[HSE06] ordered Ga0.125Al0.875N (space group Cm): calculated band gap with SOC = 5.23 eV
[HSE06] GeMo7S16 (space group Cm): calculated band gap with SOC = 0.28 eV
[r2SCANh] Zn16Mg7GeS24 (space group Pm): calculated band gap with SOC = 2.59 eV, crystallographic density D_x = 3.43 g/cc, energy above the convex hull of competing phases = 44 meV per atom
[r2SCANh] Ir6GaSc17O36 (space group P1): calculated band gap with SOC = 3.31 eV, crystallographic density D_x = 6.13 g/cc, energy above the convex hull of competing phases = 58 meV per atom
[HSEsol] Tl8Sn8SbP7S32 (space group P1): calculated band gap with SOC = 2.00 eV, crystallographic density D_x = 4.69 g/cc, energy above the convex hull of competing phases = 22 meV per atom
[HSEsol] Zn24Hg7PbS32 (space group Cm): calculated band gap with SOC = 1.88 eV, crystallographic density D_x = 5.25 g/cc, energy above the convex hull of competing phases = 22 meV per atom
[r2SCANh] CaZn7Ga16Ge8N32 (space group I-42m): calculated band gap with SOC = 2.89 eV, crystallographic density D_x = 6.01 g/cc, energy above the convex hull of competing phases = 28 meV per atom
[HSEsol] Al7In24SbP32 (space group P-43m): calculated band gap with SOC = 0.77 eV, crystallographic density D_x = 4.38 g/cc, energy above the convex hull of competing phases = 38 meV per atom
[r2SCANh] SnZn8Mg23S32 (space group P-42m): calculated band gap with SOC = 2.27 eV, crystallographic density D_x = 2.61 g/cc, energy above the convex hull of competing phases = 56 meV per atom
[HSEsol] Zn7Cd16MgSe16S8 (space group Pm): calculated band gap with SOC = 1.89 eV, crystallographic density D_x = 5.28 g/cc, energy above the convex hull of competing phases = 26 meV per atom
[r2SCANh] In8GeSi7O28 (space group Cm): calculated band gap with SOC = 4.47 eV, crystallographic density D_x = 5.14 g/cc, energy above the convex hull of competing phases = 2 meV per atom
[r2SCANh] PbZn15Si16As16P16 (space group C2): calculated band gap with SOC = 0.93 eV, crystallographic density D_x = 4.24 g/cc, energy above the convex hull of competing phases = 37 meV per atom
[HSE06] NbMg32Bi15O72 (space group P3): calculated band gap with SOC = 2.94 eV
[r2SCAN+rVV10] Pb23HgO24 (space group Amm2): calculated band gap with SOC = 1.30 eV
[r2SCANh] Zn16Ge8Si7CN32 (space group P1): calculated band gap with SOC = 3.98 eV, crystallographic density D_x = 5.61 g/cc, energy above the convex hull of competing phases = 43 meV per atom
[HSE06+D3] Mo7SeF48 (space group Im-3m): calculated band gap with SOC = 6.20 eV, crystallographic density D_x = 2.71 g/cc, energy above the convex hull of competing phases = 22 meV per atom